Computed values

rev-vdW-DF2 run on B-precovered Mo(110) (23.2 B per nm²) with adsorbed BH, 1.12 nm² cell finished: shortest bond between an B atom of the adsorbate and an B atom of the surface = 1.90 Å, nearest surface Mo distance from adsorbate B = 2.70 Å, intramolecular B–H bond length of the adsorbed species = 1.20 Å